Computed values

reactant complex of the gas-phase ligand exchange Hf(N(CH3)2)3Cp + Zn(C2H5)2 → Hf(N(CH3)2)2(C2H5)Cp + Zn(N(CH3)2)(C2H5), singlet | ωB97X-D3(BJ) | r(Zn–N) for the bond made in the reaction: 2.39 Å | bond order (Mayer) of the Zn–N bond formed on going from reactants to products: 0.18